Computed values

GaP(110), otherwise clean, reaction CH3* + H* → CH4(g) (recombinative desorption) at two bonded surface atoms (Ga-CH3 and P-H), 1.25 nm² cell / r²SCAN+rVV10 (remark: its k-points omit Γ, so the gap may be too wide) / top of the slab's occupied states referenced to vacuum before the step: -5.62 eV / slab ε_LUMO referenced to the vacuum level (before reaction): -3.71 eV / post-reaction HOMO level of the slab relative to E_vac (any gaseous by-product removed): -5.79 eV
substitutional N on the O site in the Mo(110)/m-HfO2(010)/Mo(110) metal–insulator–metal stack, 7.1 Å from the electrode's outer plane at interface 1, in the monoclinic HfO2, at a site bonded to 3 Hf, 9.4×10¹³ per cm² / LAK (remark: one site in one model) / charge state q(EF = EF,electrode): -1 e / number of electrons transferred from the defect to the electrode (Bader): -0.25 / Bader effective charge of the N atom (negative = electrons gained): -1.72 e